crystal  system  method  remark  0 K thermochemical threshold energy [eV]
gas-phase dissociative electron attachment e⁻ + RhMe(CO) → Rh(CO) + CH3⁻  -  CCSD(T)//ωB97X-D3(BJ)  not checked against measurements; some of this molecule's thresholds have a large triples correction  2.35
gas-phase dissociative ionization e⁻ + SbCl2(OEt) → SbCl(OEt)⁺ + Cl + 2 e⁻  -  B2GP-PLYP-D3(BJ)//ωB97X-D3(BJ)  not checked against measurements  10.96
gas-phase dissociative electron attachment e⁻ + n-C3F7OCH3 → n-C3F7⁻ + OCH3  parent molecule: heptafluoropropyl methyl ether  B2GP-PLYP-D3(BJ)//ωB97X-D3(BJ)  not checked against measurements  2.28
gas-phase electron-impact dissociative ionization e + N2F2 → NF⁺ + NF + 2e  parent molecule: difluorodiazene  r2SCAN-D4//ωB97X-D3(BJ)  -  16.13
gas-phase dissociative electron attachment e⁻ + SiMe2(NiPr2) → SiMe(NiPr2)⁻ + CH3  -  PBE0-D3(BJ)//ωB97X-D3(BJ)  not checked against measurements  2.22
dissociative electron attachment to gas-phase Zr(GeH3)Cl3 forming GeH3⁻ and ZrCl3  -  B2GP-PLYP-D3(BJ)//ωB97X-D3(BJ)  not checked against measurements  0.95
the gas-phase ion-pair formation e⁻ + MoO(Me-amd) → MoO⁺ + Me-amd⁻ + e⁻  Me-amd: N,N'-dimethylacetamidinato  PBE0-D3(BJ)//ωB97X-D3(BJ)  not checked against measurements; a ground state's spin is unsure  10.55
ionizing electron–BCl3(PH3) collision producing BCl3 + PH3⁺ + 2e in the gas phase  -  PBE0-D3(BJ)//ωB97X-D3(BJ)  not checked against measurements  10.06
ionizing electron–GeH(NH2)3 collision producing GeH(NH2)2 + NH2⁺ + 2e in the gas phase  -  PBE0-D3(BJ)//ωB97X-D3(BJ)  not checked against measurements  14.66
gas-phase dissociative ionization e⁻ + SiCl(OEt) → SiCl⁺ + OEt + 2 e⁻  -  B2GP-PLYP-D3(BJ)//ωB97X-D3(BJ)  not checked against measurements; a structure keeps a stray imaginary mode  12.08
Cl-loss channel forming AuCl2⁻ in DEA to gaseous AuCl3  -  CCSD(T)//ωB97X-D3(BJ)  not checked against measurements  -3.26
the gas-phase dissociative electron attachment e⁻ + Si(allyl)H3 → Si(allyl)H2⁻ (rearranged) + H  -  r2SCAN-D4//ωB97X-D3(BJ)  not checked against measurements  2.41
the gas-phase dissociative electron attachment e⁻ + PH2(OEt) → PH(OEt) + H⁻  -  r2SCAN-D4//ωB97X-D3(BJ)  not checked against measurements  2.48
the gas-phase dissociative electron attachment e⁻ + RuEt(CO)2 → Ru(CO)2⁻ + C2H5  -  r2SCAN-D4//ωB97X-D3(BJ)  not checked against measurements  0.95
gas-phase dissociative electron attachment e⁻ + PMe2(SMe) → PMe(SMe) + CH3⁻  -  PBE0-D3(BJ)//ωB97X-D3(BJ)  not checked against measurements  2.87
gas-phase electron-impact dissociative ionization CHF2I + e⁻ → H⁺ + CF2I + 2e⁻  -  CCSD(T)//ωB97X-D3(BJ)  -  17.79
reaction GeClI2(g) + e⁻ → GeI2⁺(g) + Cl⁻(g) + e⁻  -  CCSD(T)//ωB97X-D3(BJ)  not checked against measurements  7.57
electron-impact polar dissociation of N(OH) gas to OH⁻ + N⁺  -  r2SCAN-D4//ωB97X-D3(BJ)  not checked against measurements  16.38
gas-phase dissociative ionization e⁻ + SiMe3(OMe) → SiMe2(OMe)⁺ + CH3 + 2 e⁻  -  ωB97M-V//ωB97X-D3(BJ)  not checked against measurements  9.90
Br-loss channel forming SBr⁻ in DEA to gaseous SBr2  -  ωB97M-V//ωB97X-D3(BJ)  not checked against measurements  -0.50
gas-phase dissociative ionization e⁻ + B(tBu)Cl2 → BCl2 + tBu⁺ + 2 e⁻  -  r2SCAN-D4//ωB97X-D3(BJ)  not checked against measurements  10.44
CFICF⁺ (rearranged) + F + 2e⁻ channel in the electron ionization of gas-phase C2F3I  parent molecule: trifluoroiodoethylene  PBE0-D3(BJ)//ωB97X-D3(BJ)  -  14.21
gas-phase electron-impact dissociative ionization CF2ClBr + e⁻ → Cl⁺ + CF2Br + 2e⁻  -  PBE0-D3(BJ)//ωB97X-D3(BJ)  -  16.32
the gas-phase dissociative electron attachment e⁻ + MnS → Mn + S⁻  -  r2SCAN-D4//ωB97X-D3(BJ)  not checked against measurements  1.64